Simulation summary

SevenNet-l3i5 (machine-learned potential) gives the cesium potassium niobium oxide CsKNb$_2$O$_6$ (space group Amm2) a lowest optical phonon at the zone centre (negative if imaginary) of 115.5 cm⁻¹.
MACE-MPA-0 (machine-learned potential) predicts that Sn3Si3C8 (space group R3m) has a lowest optical phonon at the zone centre (negative if imaginary) of 52.99 cm⁻¹.